DFT results

[DFT-r2SCAN] Eu4 Mg1 O12 Ti3 (space group P-1, #2): average volume of europium atoms by Bader partitioning = 15.5 Å³, average volume of magnesium atoms by Bader partitioning = 4.3 Å³, average volume of titanium atoms by Bader partitioning = 6.7 Å³, average volume of oxygen atoms by Bader partitioning = 12.4 Å³
[r2SCAN+rVV10] Ag1 Te2 Tm1 (space group P-3m1, #164): density-of-states mass of conduction electrons = 1.9 m₀, effective density of states in the conduction band at 300 K = 6.5e+19 per cm³, energy separation to the next conduction band = 1.23 eV, hole effective mass m_h* = 0.29 m₀, valence-band density-of-states effective mass = 0.64 m₀, effective valence band density of states (300 K) = 1.3e+19 per cm³
[r2SCAN+rVV10] Cs2 Li1 Lu1 Sb2 (space group Ibam, #72): nearest-neighbour bond length d(Lu–Sb) = 2.96 Å, nearest-neighbour bond length d(Li–Sb) = 3.02 Å, nearest-neighbour bond length d(Cs–Sb) = 3.81 Å
[DFT-r2SCAN] HfTiSi2 (space group Pmc21): volume-normalised absorption cross-section of a small spherical particle in water over 400–700 nm = 14 μm²/μm³, volume-normalised absorption cross-section of a small spherical particle in water over 700–1350 nm = 5.1 μm²/μm³
[DFT-r2SCAN] Cu1 Ga2 La1 Pd4 (space group R-3m, #166): La-site V_zz = -13.5 ×10²¹ V/m², η of the EFG at La = 0.00, La NQCC (absolute value) = 67.1 MHz, highest zero-field quadrupole resonance frequency of the La nuclei = 14.4 MHz, Cu-site V_zz = 0.33 ×10²¹ V/m², η of the EFG at Cu = 0.00
[DFT-r2SCAN] Al4 Pt1 Zn1 (space group I41/amd, #141): atomic volume = 17.2 Å³ per atom
[DFT-r2SCAN] Fe8 Ir1 Nb3 (space group R3m, #160), Mössbauer hyperfine parameters of 193Ir: isomer shift at Ir nuclei with respect to a metallic Ir absorber = 0.39 mm/s
[DFT-r2SCAN] Ca1 Y5 (space group Amm2, #38): nearest-neighbour Y–Y distance = 3.60 Å, nearest-neighbour bond length d(Ca–Y) = 3.65 Å
[DFT-r2SCAN] Al7 Ni3 (space group Im-3m, #229): Bader partial charge averaged over Ni sites = -3.45 e, Bader partial charge averaged over Al sites = 1.48 e
[DFT-r2SCAN] Pd4 Ru1 Ti3 (space group P4/mmm, #123): shear modulus = 62.4 GPa, elastic modulus = 169 GPa, Poisson coefficient = 0.35, volumetric mass density = 9.26 g/cm^3, bulk modulus B = 189 GPa, universal anisotropy index A^U = 0.92
[DFT-r2SCAN] La2SeSF2 (space group P4mm): bulk modulus B_0 = 93 GPa
[r2SCAN+rVV10] Mn1 S4 Se2 Ta2 (space group Cc, #9): N(E_F) including spin-orbit coupling = 0.50 per eV per atom